Experimentally, BeAl2O4 (Pnma) has a band gap of 9.0 eV (chrysoberyl, single crystal). At the AM05 level, BeAl2O4 (space group Pnma) shows a calculated direct band gap of 6.35 eV.
As measured, Cd (P63/mmc) has a longitudinal speed of sound of 2780 m/s (293 K), a transverse speed of sound of 1.5 km/s (polycrystal, 293 K) and a Debye temperature of 209 K (low-temperature value). According to vdW-DF3-opt2, hcp cadmium (space group P6$_{3}$/mmc) has a longitudinal sound speed c$_{l}$ of 2.97 km/s, a shear-wave speed of 1.52 km/s and a T$_{D}$ of 177 K.
At the r2SCAN0 level, Pr2Te4O11 (space group C2/c) (on the r2SCAN structure) (remark: 4f levels left out) shows a calculated direct band gap of 5.86 eV.
Experiment gives LuCo3B2 (P6/mmm) a Debye temperature of 476 K (calorimetric, specific heat). According to optB88-vdW, LuCo$_{3}$B$_{2}$ (space group P6/mmm) has a longitudinal sound speed c$_{l}$ of 6.30 km/s, a shear-wave speed of 3.61 km/s and a T$_{D}$ of 542 K.
Experimentally, CdFe2O4 (Fd-3m) has a formation enthalpy of -1065 kJ/mol (298 K). At the r2SCAN level, spinel cadmium ferrite (space group Fd$\bar{3}$m) shows a ΔH$_{f}$ of -1.52 eV atom⁻¹.
At the r2SCAN+D4 level, Mn$_{4}$Nb$_{2}$O$_{9}$ (space group P$\bar{3}$c1) (remark: in its own antiferromagnetic order) shows a net magnetic moment μ of 0.00 μ_B/atom.
Experimentally, CdSiP2 (I-42d) has a = 5.678 Å. According to HSE06, cadmium silicon phosphide chalcopyrite has a unit-cell edge length a of 5.692 angstrom and a cell length c of 10.489 angstrom.
At the r2SCAN+D3 level, Ba$_{2}$YCu$_{4}$O$_{8}$ (Y-124) (space group Cmmm) (remark: in its own antiferromagnetic order) shows a net magnetic moment μ of 0.00 μ_B/atom.